DFT results

[SG4] (110) CaLaZn surface (space group I4mm), 5.1 Å thin film: work function = 2.93 eV
[r2SCAN] (001) CoS2Cl2 surface (space group C2/m), 13.9 Å thin film (remark: doubtful: a missing or small moment may come from starting with too little spin, or none): work function = 6.04 eV